At the DFT (r2SCAN) level, potassium lithium manganese hydride (K2LiMnH6) (Fm-3m) shows a theoretical density of 2.06 g cm⁻³ and an atomisation energy per atom of 2.25 eV atom⁻¹.